Computed values

* Cu6MnWSe8 [P-4m2], P substituting for Se (next to 3 Cu and 1 Mn), 1 in 16: HSE06 calculated E$_{LUMO}$ − E$_{HOMO}$ 0.150 eV, net spin magnetic moment per cell 5 μ_B, largest on-site spin moment 3.869 μ_B
* In$_8$P$_6$AsSb [Amm2, no. 38], neutral antimony on the indium site (Sb$_{\mathrm{In}}$) (next to 1 As, 2 P and 1 Sb), 32-atom simulation cell: PBEsol calculated E$_{LUMO}$ − E$_{HOMO}$ 0.000 eV
* Pb$_3$SnSe$_4$ [I4/mmm, no. 139], neutral hydrogen interstitial (H$_{\mathrm{i}}$), 32-atom simulation cell: HSE06 calculated E$_{LUMO}$ − E$_{HOMO}$ 0.000 eV
* CdIn4As4Se [R3m], Ge substituting for As (site 1 of 4), 1 in 16: WC (remark: doubtful: the moment doesn't fit the electron count, so bands are partly filled on this k-mesh) calculated E$_{LUMO}$ − E$_{HOMO}$ 0.000 eV